First-principles data

When atomic O/TiN(100), clean surface (coverage 0.86 per nm²) is calculated with RPBE (remark: a bond of the surface opens), the shortest bond from adsorbate O to surface Ti is 1.65 Å.